Calculated properties

DFT-HSE06 run on BaCaCu₂Si₂ (P-3m1, trigonal), Sb substitutional on Si, sublattice concentration 1/8 (remark: doubtful: it includes the strain energy of another functional's geometry) finished: ΔE_sub = -1.43 eV
DFT-r2SCAN run on Ba₂Pd₄As₂BiSb (Cmcm, orthorhombic) finished: average DOS within approximately ±0.4 eV of the Fermi level = 0.410 states/eV per atom, BaPd₂AsSb–BaPd₂AsBi mixing energy (I4/mmm endmembers as reference) = 1.993 meV atom⁻¹
SOGGA run on MnFe₂Co₃ (Cmmm, orthorhombic), (010)-oriented surface, film 4.0 angstroms in thickness finished: calculated bandgap energy = 0.00 eV
DFT-HSE06 run on ZrHf₃TaCo (Imm2, orthorhombic) finished: total magnetic moment per atom = 0.16 μ_B/atom
DFT-r2SCAN run on HfZr2O (C2) finished: ρ = 8.871 g/cm^3, mean nearest-neighbour distance = 2.250 Å, a = 5.596 Å, unit-cell parameter b = 9.773 Å, cell parameter along the c axis = 5.161 Å, β (conventional cell) = 90.72 deg
r2SCAN+SOC run on TaNb₂W₄Mo (Pmmm, orthorhombic), vanadium substitutional on Nb, sublattice concentration 1/8 (remark: doubtful: it includes the strain energy of another functional's geometry) finished: ΔE_sub = 0.06 eV
DFT-HSE06 run on GeS₂ (Fdd2, orthorhombic), (100)-oriented surface, film 9.2 angstroms in thickness finished: calculated direct band gap = 2.601 eV
DFT-r2SCAN run on CdHg2Se2Te (Cmc21), (110) surface, 6.6 Å film finished: surface energy γ = 0.20 J/m²
DFT-PBEsol run on Hf2Ta2NbC5 (I4/mmm) finished: lowest optical phonon frequency at Γ (imaginary shown as negative) = 95.33 1/cm
DFT-r2SCAN run on ZrPd2 (I4/mmm), neutral Zr vacancy, 27-atom cell, Pd-rich (remark: doubtful: it includes the strain energy of another functional's geometry) finished: formation energy = 1.60 eV
DFT-PBEsol run on Ta₂RuSi₂ (C2/m, monoclinic), (001)-oriented surface, film 7.9 angstroms in thickness finished: surface energy γ = 2.84 J/m²
DFT-HSE06 run on La₄AgZn₂Al (R-3m, rhombohedral), (10-10)-oriented surface, film 7.6 angstroms in thickness (remark: doubtful: it includes the strain energy of another functional's geometry) finished: surface energy γ = 0.96 J/m²
DFT-HSE06 run on CaZrFe4Si4 (P4/mmm), neutral Si vacancy (4-fold site), 40-atom cell (remark: doubtful) finished: total spin moment ms of the cell = 27.54 Bohr magnetons
rev-vdW-DF2 run on Ta₂NbRu (Fm-3m, cubic), neutral Nb vacancy, supercell of 32 atoms finished: average DOS within approximately ±0.4 eV of the Fermi level = 0.676 states/eV per atom
DFT-PBEsol run on CaAg2In (P63/mmc) finished: lowest optical phonon frequency at Γ (imaginary shown as negative) = 49.30 1/cm
DFT-PBEsol run on Sr4Sn3Ge (Pmm2) finished: average DOS within approximately ±0.4 eV of the Fermi level = 0.473 states/eV per atom
DFT-HSE06 run on Cu₂ZnAl₂ (Pmmn, orthorhombic), (100)-oriented surface, film 8.1 angstroms in thickness finished: average DOS within approximately ±0.2 eV of the Fermi level = 0.286 states/eV per atom
mBEEF run on ZrTaV₂Ge₂ (P4mm, tetragonal), neutral interstitial Zr, pure-element reservoirs, 24-atom supercell (remark: doubtful: it includes the strain energy of another functional's geometry) finished: formation energy = 7.27 eV
DFT-r2SCAN run on Nb₄N₅ (I4/m, tetragonal), Hf substitutional on Nb, sublattice concentration 1/16 finished: a = 6.906 Å, cell parameter along the c axis = 4.278 Å, average bond length at the dopant site (6 nearest neighbors) = 2.173 Å, relative change in volume per atom = 0.731 %
DFT-PBEsol run on Ti₂Mo₂Rh (I4/mmm, tetragonal) finished: average DOS within approximately ±0.2 eV of the Fermi level = 0.452 states/eV per atom, polycrystalline shear modulus in the Voigt-Reuss-Hill approximation = 98.78 GPa, VRH-averaged elastic modulus E = 257.5 GPa, elastic stiffness coefficient c11 = 369.6 GPa, elastic stiffness coefficient c12 = 156.1 GPa, elastic stiffness coefficient c13 = 135.3 GPa
DFT-PBEsol run on Sr₂Ir₂CuSi₃ (Amm2, orthorhombic), neutral Cu antisite on the Si site (next to 4 Ir and 1 Si), pure-element reservoirs, 32-atom supercell finished: formation energy = 2.21 eV
DFT-HSE06 run on Ba₂AuP (R3m, rhombohedral), (11-20)-oriented surface, film 6.8 angstroms in thickness finished: mean nearest-neighbour distance = 3.071 Å, distance between the top and bottom atomic planes of the slab = 4.582 Å, shortest interatomic distance d_min = 2.923 Å
optB86b-vdW run on RhAsP (P21/c), (001) surface, 5.5 Å film (remark: doubtful: it includes the strain energy of another functional's geometry) finished: surface energy γ = 1.43 J/m²
DFT-PBEsol run on LiLa₂FeO₆ (R-3, rhombohedral), Mg substitutional on Fe, sublattice concentration 1/4 (remark: not the ground state) finished: total spin moment ms of the cell = 6.075 Bohr magnetons, largest single-site spin moment (m_max) = 2.193 Bohr magnetons
DD-r2SCANH run on InNbO4 (I41/a) finished: calculated bandgap energy = 4.32 eV
MACE-MPA-0 (machine-learned potential) run on SrRuNiSi₂ (I-4m2, tetragonal) finished: cell volume per atom = 17.7 Å^3/atom
mBEEF run on Li3HTeO4 (P21/m), neutral Te vacancy, 36-atom cell, from the pure elements (remark: doubtful: it includes the strain energy of another functional's geometry) finished: formation energy = 7.30 eV
DFT-PBEsol run on Cs₂PtF₄Cl₂ (I4/mmm, tetragonal) finished: Debye temperature from elastic constants = 139.7 K
DFT-r2SCAN run on Fe₃Co₂Ni₇ (C2, monoclinic), (001)-oriented surface, film 18.1 angstroms in thickness finished: total magnetic moment per atom = 1.45 μ_B/atom
DFT-HSE06 run on Sr₂AgZn (P4/mmm, tetragonal), (110)-oriented surface, film 8.2 angstroms in thickness finished: calculated bandgap energy = 0.00 eV
TM run on Pb₂SeO₄F₂ (C2/c, monoclinic), (110)-oriented surface, film 8.7 angstroms in thickness (remark: doubtful: it includes the strain energy of another functional's geometry) finished: surface energy γ = 0.34 J/m²
DFT-HSE06 run on A-type Y₂O₃ (P-3m1, trigonal) finished: calculated largest eigenvalue gap in the neighborhood of the Fermi level = 5.747 eV, calculated highest occupied to lowest unoccupied eigenvalue gap = 5.747 eV [experiment: Y2O3 (cubic, Ia-3): band gap = 5.6 eV]